perovskite-type SrZrO3/BaZrO3 superlattice with (110) interfaces, alternating 1 and 1 cation layers, stress-free, space group P42/nmc
functional: r²SCAN+rVV10
remark: not checked against measurements
mean bond length of Sr: 2.757 Å
shortest bond of Sr: 2.590 Å
effective coordination number of Sr: 8.5
largest displacement of Sr from its ideal site: 0.00 Å
mean bond length of Ba: 2.882 Å
shortest bond of Ba: 2.706 Å

Ruddlesden-Popper phase Sr5Ti4O13 with 1 K-for-Sr and 1 Ta-for-Ti substitutions per 2 formula units, most favorable arrangement found, C2 symmetry, no external stress
functional: r²SCAN+rVV10
remark: not checked against measurements
mean bond length of Sr: 2.712 Å
shortest bond of Sr: 2.504 Å
effective coordination number of Sr: 10.4
largest displacement of Sr from its ideal site: 0.19 Å
mean bond length of K: 2.720 Å
shortest bond of K: 2.535 Å

perovskite-phase SrZrO3 with 1 calcium substituted for zirconium and 1 oxygen vacancy for every 8 formula units, most favorable arrangement found, P1 symmetry, no external stress
functional: r²SCAN+rVV10
remark: not checked against measurements
mean bond length of Sr: 2.653 Å
shortest bond of Sr: 2.428 Å
effective coordination number of Sr: 7.2
largest displacement of Sr from its ideal site: 0.33 Å
mean bond length of Zr: 2.090 Å
shortest bond of Zr: 1.891 Å